CdBi2S4 (space group C2/m) was studied in MACE-MPA-0 (machine-learned potential), where its incompressibility equals 28 GPa.

Within MACE-MPA-0 (machine-learned potential), ordered Hg$_{0.2}$Zn$_{0.8}$Se$_{0.2}$Te$_{0.8}$ (space group Cm) is found to have an incompressibility of 44 GPa.

Within PBEsol, intermetallic MoMnFeZn (space group F$\bar{4}$3m) (on the lattice of MoMnFeAl) is found to have an incompressibility of 241 GPa.

Within PBEsol, Tl2CdGeS4 (space group I-42m) is found to have an incompressibility of 34 GPa.

CaCdOS (space group P6$_3$mc) was studied in PBEsol, where its incompressibility equals 71 GPa.

CoAg3Sn4 (space group P-3m1) was studied in MACE-MPA-0 (machine-learned potential), where its incompressibility equals 62 GPa.

SrPdMnGe$_2$ (strontium palladium manganese germanide) (space group I$\bar{4}$m2) was studied in MACE-MPA-0 (machine-learned potential), where its incompressibility equals 70 GPa.

Within PET-OMAD-S (machine-learned potential), Mg2NiO4 (space group Imma) is found to have an incompressibility of 151 GPa.

ScSbSeTe$_2$ (space group R3m) was studied in PET-OMat-S+D3(BJ) (machine-learned potential), where its incompressibility equals 45 GPa.

Within PET-OMat-S (machine-learned potential), intermetallic Fe$_2$Co$_2$Cu$_5$Au$_3$ (space group Cm) is found to have an incompressibility of 144 GPa.

Co5AgAl6 (space group Cmmm) was studied in PET-OMat-S (machine-learned potential), where its incompressibility equals 154 GPa.

Within PBEsol, AlVO$_4$ (aluminum vanadium oxide) (space group Cmcm) is found to have an incompressibility of 113 GPa.